[r²SCAN] Ag3Pd [Pm-3m, no. 221] (remark: doubtful: it includes the strain energy of another functional's geometry): ΔE_mix vs. Fm-3m Ag and Fm-3m Pd = -72.39 meV atom⁻¹